First-principles data

Ce2NCl2F (Ibam)
functional: r2SCAN+U shifted to the HSE06 gap
energy at which direct absorption first reaches 1 per micrometre: 3.66 eV
calculated energy difference ΔE (absorption onset minus band gap): 0.55 eV
energy at which direct absorption first reaches 10 per micrometre: 5.35 eV
α_direct at λ = 589 nm: 0.00 per μm
η_max of an ideal 0.5 μm thick solar cell (direct transitions only): 1.4 %

Sr2ThS4 (Pbam)
functional: r2SCAN+rVV10 shifted to the HSE06 gap
energy at which direct absorption first reaches 1 per micrometre: 3.84 eV
calculated energy difference ΔE (absorption onset minus band gap): 0.35 eV
energy at which direct absorption first reaches 10 per micrometre: 4.34 eV
α_direct at λ = 589 nm: 0.00 per μm
η_max of an ideal 0.5 μm thick solar cell (direct transitions only): 0.3 %

Rb₂KV₂F₇ (I4/mmm)
functional: r2SCAN+U shifted to the HSE06 gap
energy at which direct absorption first reaches 1 per micrometre: 5.41 eV
calculated energy difference ΔE (absorption onset minus band gap): 2.02 eV
energy at which direct absorption first reaches 10 per micrometre: 5.83 eV
α_direct at λ = 589 nm: 0.00 per μm
η_max of an ideal 0.5 μm thick solar cell (direct transitions only): 0.0 %

barium ferrate (Pnma)
functional: r2SCAN+U shifted to the HSE06 gap
energy at which direct absorption first reaches 1 per micrometre: 3.29 eV
calculated energy difference ΔE (absorption onset minus band gap): 0.03 eV
energy at which direct absorption first reaches 10 per micrometre: 3.42 eV
α_direct at λ = 589 nm: 0.00 per μm
η_max of an ideal 0.5 μm thick solar cell (direct transitions only): 2.3 %

C₁₀H₁₆Br₄Se (C2/c)
functional: r2SCAN+rVV10 shifted to the HSE06 gap
energy at which direct absorption first reaches 1 per micrometre: 3.86 eV
calculated energy difference ΔE (absorption onset minus band gap): 0.03 eV
energy at which direct absorption first reaches 10 per micrometre: 3.90 eV
α_direct at λ = 589 nm: 0.00 per μm
η_max of an ideal 0.5 μm thick solar cell (direct transitions only): 0.2 %

C₈H₁₆N₂NiS₂ (C2/c)
functional: r2SCAN+rVV10 shifted to the HSE06 gap
energy at which direct absorption first reaches 1 per micrometre: 3.71 eV
calculated energy difference ΔE (absorption onset minus band gap): 0.06 eV
energy at which direct absorption first reaches 10 per micrometre: 4.90 eV
α_direct at λ = 589 nm: 0.00 per μm
η_max of an ideal 0.5 μm thick solar cell (direct transitions only): 0.4 %

ordered K₀.₈Na₀.₂H (R-3m)
functional: r2SCAN shifted to the HSE06 gap
energy at which direct absorption first reaches 1 per micrometre: 4.50 eV
calculated energy difference ΔE (absorption onset minus band gap): 0.04 eV
energy at which direct absorption first reaches 10 per micrometre: 4.62 eV
α_direct at λ = 589 nm: 0.00 per μm
η_max of an ideal 0.5 μm thick solar cell (direct transitions only): 0.0 %

AgGaCr2O8 (P-3)
functional: r2SCAN shifted to the HSE06 gap
energy at which direct absorption first reaches 1 per micrometre: 3.23 eV
calculated energy difference ΔE (absorption onset minus band gap): 0.14 eV
energy at which direct absorption first reaches 10 per micrometre: 3.32 eV
α_direct at λ = 589 nm: 0.00 per μm
η_max of an ideal 0.5 μm thick solar cell (direct transitions only): 2.6 %

CaCl2-type calcium bromide (Pnnm)
functional: r2SCAN+rVV10 shifted to the HSE06 gap
energy at which direct absorption first reaches 1 per micrometre: 6.28 eV
calculated energy difference ΔE (absorption onset minus band gap): 0.35 eV
energy at which direct absorption first reaches 10 per micrometre: 6.69 eV
α_direct at λ = 589 nm: 0.00 per μm
η_max of an ideal 0.5 μm thick solar cell (direct transitions only): 0.0 %

PbAcO2Br (I4mm)
functional: r2SCAN+rVV10 shifted to the HSE06 gap
energy at which direct absorption first reaches 1 per micrometre: 4.05 eV
calculated energy difference ΔE (absorption onset minus band gap): 0.55 eV
energy at which direct absorption first reaches 10 per micrometre: 4.43 eV
α_direct at λ = 589 nm: 0.00 per μm
η_max of an ideal 0.5 μm thick solar cell (direct transitions only): 0.0 %

PbC2O4 (P-1)
functional: r2SCAN+rVV10 shifted to the HSE06 gap
energy at which direct absorption first reaches 1 per micrometre: 4.20 eV
calculated energy difference ΔE (absorption onset minus band gap): 0.04 eV
energy at which direct absorption first reaches 10 per micrometre: 5.78 eV
α_direct at λ = 589 nm: 0.00 per μm
η_max of an ideal 0.5 μm thick solar cell (direct transitions only): 0.0 %

Na₃PtIn₃O₈ (R-3m)
functional: r2SCAN shifted to the HSE06 gap
energy at which direct absorption first reaches 1 per micrometre: 4.14 eV
calculated energy difference ΔE (absorption onset minus band gap): 0.61 eV
energy at which direct absorption first reaches 10 per micrometre: 5.16 eV
α_direct at λ = 589 nm: 0.00 per μm
η_max of an ideal 0.5 μm thick solar cell (direct transitions only): 0.1 %

Ca6PoSe5 (C2/m)
functional: r2SCAN+rVV10 shifted to the HSE06 gap
energy at which direct absorption first reaches 1 per micrometre: 3.25 eV
calculated energy difference ΔE (absorption onset minus band gap): 0.63 eV
energy at which direct absorption first reaches 10 per micrometre: 3.89 eV
α_direct at λ = 589 nm: 0.00 per μm
η_max of an ideal 0.5 μm thick solar cell (direct transitions only): 2.1 %

SmB6O8[B(OH)3](OH)5 (P-1)
functional: r2SCAN+rVV10 shifted to the HSE06 gap
remark: 4f levels left out
energy at which direct absorption first reaches 1 per micrometre: 7.92 eV
calculated energy difference ΔE (absorption onset minus band gap): 0.10 eV
energy at which direct absorption first reaches 10 per micrometre: 8.65 eV
α_direct at λ = 589 nm: 0.00 per μm
η_max of an ideal 0.5 μm thick solar cell (direct transitions only): 0.0 %

TiTa(PO₄)₃ (R3c)
functional: r2SCAN shifted to the HSE06 gap
energy at which direct absorption first reaches 1 per micrometre: 4.84 eV
calculated energy difference ΔE (absorption onset minus band gap): 0.10 eV
energy at which direct absorption first reaches 10 per micrometre: 5.03 eV
α_direct at λ = 589 nm: 0.00 per μm
η_max of an ideal 0.5 μm thick solar cell (direct transitions only): 0.0 %

Cs₂SbI₅ (I4mm)
functional: r2SCAN+rVV10 shifted to the HSE06 gap
energy at which direct absorption first reaches 1 per micrometre: 2.90 eV
calculated energy difference ΔE (absorption onset minus band gap): 0.27 eV
energy at which direct absorption first reaches 10 per micrometre: 2.95 eV
α_direct at λ = 589 nm: 0.00 per μm
η_max of an ideal 0.5 μm thick solar cell (direct transitions only): 5.2 %